{"compound": "Ru(0001), with a quarter layer of O in hcp hollows (2×2)", "system": "surface Ru atom (bonded to 9 Ru, and to S of the adsorbate; 1.2 Å below the adsorbate-free surface's top heavy atom) beside intact adsorbed HexSH, coverage 0.99 per nm²", "method": "PBEsol ΔSCF on r2SCAN+rVV10 geometries", "remark": "its lab check passed, but had no case like this", "Ru 3d5/2 core-electron binding energy (CEBE) from E_F on a scale anchored to one measured line [eV]": 279.70, "Ru 3d5/2 CLS relative to the substrate component [eV]": -0.29}